RuAl6Si2 [P-62m] | WC | density of states within about 0.2 eV of the Fermi level: 0.296 states/eV per atom
As$_{3}$H$_{4}$MnNS$_{6}$ [R3, No. 146], C atom occupying a N lattice site, 1 in 4 | PBEsol+DMFT | largest lasting moment of a d shell in the paramagnet: 4.793 μB | largest instantaneous moment of a d shell: 4.815 μB
MgO$_{3}$Si post-perovskite, Re atom occupying a Mg lattice site, 25% Re | r2SCAN+D3(BJ) (remark: doubtful) | computed widest gap near the Fermi level: 2.076 eV [experimental value: undoped MgO3Si (enstatite, Pbca): band gap 8.8 eV (300 K, normal-incidence specular reflectance)]
CsRbCd2P2 [P-3m1], (11-20) surface, 8.8 Å film | HSE06 | computed smallest direct gap: 1.620 eV
FK$_{3}$O$_{4}$Se [I4/mcm, No. 140], Cl atom occupying a F lattice site, 1 in 4 | SevenNet-0 (machine-learned potential) | substitution energy: 1.5 eV
La4Pd3PtSi4 [C2] | r²SCAN | volume: 22 Å³ per atom
IrNiO$_{6}$Sr$_{3}$ [R-3c, No. 167], Al atom occupying a Ni lattice site, 1 in 4 | PBEsol (remark: doubtful) | substitution energy: -5.2 eV
MgPt6Al [P4/mmm], neutral Pt vacancy (next to 4 Al and 8 Pt), 32-atom cell | MS-PBEl | density of states within about 0.4 eV of the Fermi level: 0.662 states/eV per atom
Se$_{2}$Ta, Cl atom occupying a Se lattice site in a sheet, 1 in 24 | r²SCAN | work function: 5.5 eV
Cr$_{2}$Mn$_{3}$V$_{4}$ (10-11) [P-3m1, No. 164], 12.6 Å film | PBEsol | work function: 4.0 eV
AgSbTe$_{2}$ [P-3m1, No. 164], neutral Ag on the Sb site (site 2 of 2), 36-atom cell | HSE06 | density of states within about 0.4 eV of the Fermi level: 0.352 states/eV per atom
Al$_{2}$As$_{4}$BGa [R3m, No. 160], Ge atom occupying a Ga lattice site, 1 in 4 | mBEEF (remark: doubtful) | substitution energy: 1.6 eV
RuNi2Cu2 [R-3m], (11-20) surface, 7.7 Å film | PBEsol | density of states within about 0.2 eV of the Fermi level: 1.212 states/eV per atom
Au$_{5}$BiS$_{4}$ (100) [P-1, No. 2], 8.1 Å film | r²SCAN | electron affinity: 4.4 eV
Cu$_{2}$LaLuO$_{6}$ [R32, No. 155] | SCAN | computed band gap: 0.0 eV
Sc$_{2}$Se [P-3m1, No. 164], neutral Sc-site vacancy, 27-atom cell, Se-rich | PBEsol | defect formation energy: 0.4 eV
C11b PdTi$_{2}$, Nb atom occupying a Ti lattice site, 1 in 18 | r²SCAN | substitution energy: 0.6 eV
Fe$_{6}$Nb$_{7}$ mu phase | MACE-MPA-0 (machine-learned potential) | bulk modulus: 184 GPa
Hf2CrSi2 [P4/mbm], (100) surface, 6.4 Å film | r²SCAN | density of states within about 0.2 eV of the Fermi level: 0.576 states/eV per atom | spin polarisation near the Fermi level: -21.72 % | largest spin moment on one atom: 3.245 μB
Ba$_{2}$O$_{8}$SrV$_{2}$ [R-3m, No. 166] | PET-OMAD-S+D3(BJ) (machine-learned potential) | elastic constant C44: 34.78 GPa | highest zone-centre vibration of the computed cell: 890.2 cm⁻¹ | energy of mixing from Ba3V2O8 and Sr3V2O8 in the R-3m structure: 16.21 meV/atom | Poisson's ratio (Hill average): 0.310 | longitudinal speed of sound in a polycrystal: 5.114 km/s | transverse speed of sound in a polycrystal: 2.684 km/s
CuHfRhZn (110) [F-43m, No. 216], 6.6 Å film | HSE06 | work function: 4.2 eV
Mo6CdS8 [R-3] | HSE06 | density of states within about 0.4 eV of the Fermi level: 0.400 states/eV per atom
chalcopyrite CuInSe$_{2}$ | r²SCAN | computed gap between filled and empty levels: 0.032 eV
MgPd$_{6}$Sc [P4/mmm, No. 123], neutral Mg on the Sc site, 32-atom cell, from the pure elements | PBEsol | defect formation energy: 1.7 eV